{"formula": "Rh(C(CHCH3)CHCHCHCH)(CO)2 (with cyclic C(CHCH3)CHCHCHCH) adsorbed on the Rh(111) slab", "xc": "rev-vdW-DF2", "remark": "a ligand is bound by another atom than usual; some starts fell apart, so it may be short-lived", "shortest bond from adsorbate Rh to surface Rh [Å]": 2.49, "shortest bond from adsorbate C to surface Rh [Å]": 1.98, "longest Rh-C bond length within the adsorbate [Å]": 2.07, "longest C-C bond length within the adsorbate [Å]": 1.52, "longest C-O bond length within the adsorbate [Å]": 1.23, "Rh-O bond length within the adsorbate [Å]": 2.32}